Relaxed structures from a DFT study of the gas-phase silylation Rh(Me-amd)(CO)2 + Si2H6 → Rh(SiH3)(CO)2 + SiH3N(C(CH3)(NCH3))(CH3); Me-amd: N,N'-dimethylacetamidinate

They can include metastable forms and fragments. Learned potentials proposed many of the starting structures.

The products' complex (6 C, 15 H, 2 N, 2 O, 1 Rh and 2 Si atoms, singlet), relaxed in ωB97X-D3(BJ):
28
pbc="F F F"
Rh -0.564 -0.564 -1.83
C 1.985 0.603 1.67
H 2.947 0.566 1.139
H 1.702 1.663 1.743
H 2.14 0.191 2.682
N 0.994 -0.147 0.896
C -0.339 0.096 1.094
C -0.761 0.737 2.391
H -0.818 1.829 2.254
H -0.053 0.525 3.2
H -1.755 0.388 2.696
N -1.18 -0.19 0.156
C -2.61 0.022 0.363
H -2.999 -0.563 1.213
H -2.835 1.088 0.532
H -3.147 -0.292 -0.54
C -1.546 -2.256 -1.99
O -2.097 -3.24 -2.149
C 0.135 -0.544 -3.533
O 0.584 -0.531 -4.588
Si 1.629 -1.506 -0.043
H 0.615 -2.573 -0.16
H 2.698 -2.018 0.868
H 2.313 -1.15 -1.302
Si 0.538 1.555 -1.734
H 2.026 1.492 -1.569
H 0.061 2.356 -0.555
H 0.335 2.463 -2.905

The products' complex (6 C, 15 H, 2 N, 2 O, 1 Rh and 2 Si atoms, singlet), relaxed in ωB97X-D3(BJ):
28
pbc="F F F"
Rh 0.381 -1.232 -1.389
C 1.647 -1.127 1.394
H 2.379 -0.352 1.677
H 1.277 -1.62 2.308
H 2.169 -1.878 0.789
N 0.554 -0.565 0.602
C -0.291 0.239 1.152
C -0.242 0.556 2.628
H 0.799 0.715 2.942
H -0.64 -0.285 3.218
H -0.815 1.456 2.875
N -1.269 0.824 0.385
C -2.494 1.302 1.033
H -2.833 0.596 1.805
H -2.38 2.303 1.481
H -3.291 1.364 0.279
C -1.348 -2.073 -1.045
O -2.358 -2.573 -0.877
C 0.513 -1.662 -3.178
O 0.586 -1.912 -4.294
Si 2.536 -0.273 -1.798
H 2.755 0.38 -3.125
H 3.652 -1.264 -1.659
H 2.842 0.795 -0.791
Si -1.032 1.371 -1.286
H -1.734 2.69 -1.247
H -1.755 0.577 -2.304
H 0.387 1.647 -1.575

An intermediate (6 C, 15 H, 2 N, 2 O, 1 Rh and 2 Si atoms, singlet), relaxed in ωB97X-D3(BJ):
28
pbc="F F F"
Rh 0.126 0.629 -1.05
C -1.166 0.758 1.962
H -1.33 0.043 2.784
H -2.15 0.997 1.532
H -0.756 1.691 2.393
N -0.317 0.208 0.938
C 0.689 -0.647 1.131
C 0.963 -1.295 2.461
H 0.106 -1.92 2.754
H 1.103 -0.529 3.239
H 1.857 -1.928 2.431
N 1.35 -0.827 0.011
C 2.438 -1.738 -0.228
H 3.258 -1.22 -0.751
H 2.114 -2.576 -0.87
H 2.854 -2.167 0.699
C 0.407 0.539 -2.896
O 0.554 0.456 -4.023
C 1.32 2.213 -0.578
O 1.914 3.137 -0.305
Si -1.66 2.05 -1.588
H -2.404 2.406 -0.348
H -1.195 3.335 -2.191
H -2.65 1.488 -2.551
Si -1.557 -0.986 -1.223
H -1.922 -1.371 -2.619
H -2.82 -0.515 -0.585
H -1.126 -2.231 -0.529
